Simulation summary

RPBE//rev-vdW-DF2 run on the reaction Si3H8* → SiH3SiHSiH3* + H* on Si-terminated MnP-type RhSi(011) (axes b < a < c) precovered with 4.4 CH2CHCH2 per nm², 1.58 nm² cell (remark: the saddle has no imaginary mode on a rigid slab; the barrier may be too low, as DFT didn't follow the whole path; the reactant is unbound in this method, so this means little) finished: Ea from the adsorbed reactant = 2.22 eV
LAK on r2SCAN geometries run on non-crystalline In-Ga oxide of metal composition In:Ga = 3:1, O atom (bonded to 3 In at 2.10 to 2.16 Å), undefected host, quenched structure no. 6 (remark: such values missed their lab check; a learned potential made the glass) finished: nuclear quadrupole coupling constant C_Q of ¹⁷O = 3.67 MHz
DD-PBE0 on HSE06 geometries run on MgO (magnesia), Pb_Mg center, charge +1, spin 1/2, about Oh symmetry, nucleus: Mg with 6 O at 2.03 to 2.11 Å, 4.27 Å from the atom with the most spin, mean of 6 alike finished: ²⁵Mg nuclear quadrupole coupling constant = -3.67 MHz, atomic spin population (Voronoi partitioning) = 0.007 electrons
DFT (LDA) run on orthorhombic antipolar HfO₂ (space group No. 61, Pbca) containing magnesium on 3.12% and tungsten on 3.12% of its cation sites, zero external stress, random alloy modelled by one Hf₃₀MgWO₆₄ SQS (remark: not checked against measurements) finished: min(apc, bpc, cpc) = 4.941 Å, intermediate pseudo-cubic cell parameter = 4.996 Å, length of the longest pseudocubic cell edge = 5.167 Å
RPBE//rev-vdW-DF2 run on AlH(CH3)2 adsorbed on Al-terminated θ-CuAl2(001) precovered with 2.2 hfac per nm², 1.83 nm² cell, hfac: hexafluoroacetylacetonate (remark: the same calculation in rev-vdW-DF2 missed its lab check on clean surfaces; the layer rearranges into a lower form than its reference; the search may have missed a lower arrangement of the layer) finished: surface binding energy of the adsorbate, Eb (negative if bound) = -0.34 eV
LAK on r2SCAN geometries run on non-crystalline In-Zn oxide of metal composition In:Zn = 2:1, Zn atom (bonded to 4 O; to 5 O without the defect; 2.31 Å from the defect) at an O vacancy (charge +2; the missing O was bonded to 4 In and 1 Zn; nearest metals Zn at 2.3 Å, In at 2.4 Å, In at 2.4 Å, In at 2.5 Å and In at 2.8 Å) (remark: such values missed their lab check; a learned potential made the glass; includes a lasting rearrangement of the glass) finished: ⁶⁷Zn quadrupolar coupling constant C_Q = -10.2 MHz
RPBE ΔSCF on r2SCAN+rVV10 geometries run on bare (0001)-oriented cobalt surface, surface Co atom (bonded to 9 Co, and to Cl of the adsorbate; 0.1 Å above the adsorbate-free surface's top heavy atom; one of 6 alike) beside the adsorbed product of the step TiCl3* → TiCl2* + Cl* (earlier: TiCl4 dissociates at its bond to Cl), adsorption density 1.19 nm⁻² (remark: its lab check passed, but had no case like this; its calibration, in a metal, may not carry over; the product may have lower forms; about the mean of a spin-split line) finished: Co 2p3/2 BE (vs. EF, one-point calibration to experiment) = 778.10 eV
r2SCAN+rVV10 + harmonic transition-state theory on rescaled r2SCAN geometries and vibrations run on Ni3Al (space group Pm-3m), He migration by the interstitial mechanism (remark: not checked against measurements; run without spin, though r2SCAN would give the crystal moments; most of the impurity would be trapped at vacancies, so a measured diffusivity would be lower) finished: log10 of the diffusion coefficient in m²/s at 100 °C = -15.4, log10 of the diffusion coefficient in m²/s at 400 °C = -11.1, log10 of the diffusion coefficient in m²/s at 800 °C = -9.1, diffusion activation energy Q (from the slope of the Arrhenius plot at 400 °C) = 0.71 eV, base-10 logarithm of the Arrhenius prefactor for diffusion in m²/s at 400 °C = -5.8
hybrid DFT (HSE06) run on O vacancy capturing one H in amorphous In-Hf-O (In:Hf = 5:1) (remark: a learned potential made the glass; not checked against measurements; the RPA puts such levels lower in energy; leaves out sites that trap nothing; some of its traps are shallow in r2SCAN, and may ionise in a larger cell) finished: standard deviation of the ε(+1/-1) transition level across defect sites = 0.24 eV, transition energy E(+1/-1), standard deviation over sites, after any downhill jump in each charge state = 0.38 eV
HSE06 on r2SCAN geometries run on non-crystalline Ga-Zn oxide of metal composition Ga:Zn = 2:1, O atom (neighbours Ga at 1.80 Å (which has 4 O), Ga at 1.81 Å (4 O), Zn at 1.94 Å (4 O); 2.79 Å from the defect) at an O vacancy (charge +2; the missing O was bonded to 2 Ga and 1 Zn; nearest metals Zn at 2.2 Å, Ga at 2.7 Å, Ga at 3.3 Å, Ga at 3.5 Å and Zn at 3.5 Å) (remark: such values missed their lab check; a learned potential made the glass) finished: nuclear quadrupole coupling constant C_Q of ¹⁷O = 5.11 MHz, η (EFG) = 0.43
rev-vdW-DF2 run on the reaction Ir(EtCp)(chd)* → Ir(chd)* + (EtCp)* on Ir(111) precovered with 5.0 O per nm², 1.61 nm² cell, chd: 1,3-cyclohexadiene (remark: this method missed its lab check on clean surfaces' barriers; DFT didn't follow the whole path; the clean surface's value is doubtful) finished: difference in gas-referenced transition-state energy between the covered and clean surfaces (covered − clean) = 0.48 eV
harmonic transition-state theory on RPBE//rev-vdW-DF2 run on RhCl(CO)₂* → RhCl(CO)* + CO* on Rh(211) precovered with 7.5 O atoms/nm², slab area 1.07 × 10⁻¹⁴ cm² per cell (remark: the layer rearranges into a higher form than its reference, and a lower one may exist; the barrier may be too high, as the path starts above the reactants' lowest state; may be too fast, as any rise to the separated fragments isn't counted) finished: log10(k1/s⁻¹), forward step, T = 200 °C = 7.6, log10(k1/s⁻¹), forward step, T = 300 °C = 8.6, log10(k1/s⁻¹), forward step, T = 400 °C = 9.3
hybrid DFT (HSE06) run on wurtzite beryllia (space group P6₃mc, #186), Pt_Be center (remark: spin-orbit coupling matters here, and is left out; less sure for a partly filled d or f shell; the host's gap may be too narrow) finished: trap level Et − Ev (2+/+) = 1.72 eV, trap depth Ec − Et (2+/+) = 7.84 eV, trap level Et − Ev (+/0) = 3.36 eV, trap depth Ec − Et (+/0) = 6.21 eV, trap level Et − Ev (0/−) = 4.61 eV, trap depth Ec − Et (0/−) = 4.95 eV
optB88-vdW//rev-vdW-DF2 run on the reaction MoCl5* + SiCl3* → MoCl4* + SiCl4* on Mo/Si-terminated tetragonal MoSi2(110) (remark: the same calculation in rev-vdW-DF2 missed its lab check) finished: barrier height from the separately adsorbed reactants = 0.70 eV
r2SCAN+rVV10 run on a-LaAlO₃, one H2 molecule, lowest-energy interstitial site of one cell, centre 2.34 Å from the nearest pristine host atom, shortest contact with the host H···O 2.10 Å, static configuration (remark: a learned potential made the glass) finished: highest harmonic frequency from the guest-only partial Hessian = 4100 1/cm, ω_harm of the guest (2nd highest mode, fixed host) = 740 1/cm, harmonic wavenumber ν̃ of the 3rd highest guest mode in a rigid glass matrix = 670 1/cm, 4th highest harmonic vibrational wavenumber of the guest in the rigid glass = 460 1/cm, 5th highest harmonic vibrational wavenumber of the guest in the rigid glass = 440 1/cm, 6th highest harmonic vibrational wavenumber of the guest in the rigid glass = 200 1/cm
PBEsol on r2SCAN geometries run on Mg atom inserted into amorphous TiB₂, relaxed from the largest voids, site-averaged (remark: the same calculation in r2SCAN missed its lab check; a learned potential made the glass; the glass settled further at some sites; other atoms move most in some hops; single hops understate the barrier to diffusion) finished: activation energy of the lowest-barrier elementary jump = 4.21 eV
HISS run on interstitial O near the interface of amorphous Al2O3 on amorphous SiO2, 0.3 Å into the amorphous SiO2 from interface 2, bonded to 1 Al + 1 O + 1 Si at charge 0, bonded to 3 Al at charge -2 (remark: one site in one model; a metastable level in HSE06; its depth differs with its charge; the same calculation in HSE06 missed its lab check) finished: E(0/-1) − EV, with EV of amorphous Al₂O₃ = 2.92 eV, E(-1/-2) − EV, with EV of amorphous Al₂O₃ = 2.07 eV
DFT (r2SCAN) run on A-type lanthana, Sn_La center, spin magnetic moments of 0 and 1 μB in charge states +1 and 0, respectively, metastable in charge state 0 (remark: one charge is never the lowest (negative U); the host also self-traps holes; such energies were too low in their lab check) finished: vertical photoluminescence energy for hole capture at charge 0 = 0.80 eV
transition-state theory on HSE06-D3(BJ)//r2SCAN+rVV10 run on otherwise H-covered Si(110), reaction NH3(g) → NH2* + H* (dissociative adsorption) at two top atoms that face each other across a trough (bare Si and bare Si), 1.25 nm² cell (remark: r2SCAN+rVV10 missed its lab check on barriers) finished: lg(k/s⁻¹), adsorbed state → TS, at 400 °C = 11.8, lg(k/s⁻¹), adsorbed state → TS, at 600 °C = 12.1, lg(k/s⁻¹), adsorbed state → TS, at 800 °C = 12.3, lg(k/s⁻¹), adsorbed state → TS, at 1000 °C = 12.4
DD-PBE0 on HSE06 geometries run on β-silicon nitride (space group P6₃/m, #176), Ti_Si-Si_N associate, charge +3, spin 1, on the N site with 3 Si at a mean 1.74 Å, about Cs symmetry, nucleus: Si with 4 N at 1.67 to 1.88 Å and 1 Si at 2.50 Å, 2.95 Å from the atom with the most spin (remark: the isotropic part lacks core polarization) finished: ²⁹Si isotropic hyperfine coupling constant = -3.77 MHz, A_dip(²⁹Si) (A∥ = A_iso + 2A_dip) = -0.42 MHz
DD-PBE0 on HSE06 geometries run on bixbyite indium(III) oxide, Os_In center, charge +2, spin 3/2, on the In site with 6 O at a mean 2.18 Å, about S6 symmetry, nucleus: Os with 6 O at 1.97 to 1.98 Å, part of the defect and with the most spin finished: atomic spin population (Voronoi partitioning) = 2.120 electrons
r2SCAN on r2SCAN+rVV10 geometries run on bare (110)-oriented tantalum surface, S atom (in FS; bonded to F, and to 4 Ta of the surface) of reacted SF6 (split into FS (on Ta) and 5 × F (on Ta)), adsorption density 0.81 nm⁻² (remark: other products may be lower) finished: Q_Bader of S (ground state) = -0.52 e, Bader atomic charge q(S) in the core-hole final state, hole charge counted = -0.51 e, ΔN_Bader of the adsorbate (core-hole state minus ground state, overestimates charge transfer) = 0.92
DFT (r2SCAN) run on anatase TiO₂ (I41/amd) with a 1.56% Si fraction on the Ti sublattice (4.6×10²⁰ cm⁻³), periodic neutral impurities, r2SCAN lattice of the undoped host, spin-orbit coupling neglected (remark: not checked against measurements) finished: shift caused by doping in the lowest of the levels split from the top of the valence band = -0.038 eV, spectral weight (SW) of the lowest of the levels split from the top of the valence band = 41 %, doping-induced shift of the second-lowest VBM-derived level = 0.059 eV, spectral weight w of the second-lowest-lying state split from the VB edge = 55 %
r2SCAN+rVV10 run on one HF molecule on free-standing monolayer 1H-MoS2 with two S vacancies, one in each face and as close as they can be, dissociated and chemisorbed (remark: one such state, which may not be the lowest) finished: largest atomic shift in the 2D host lattice = 0.15 Å, M_tot (spin) = 2 μB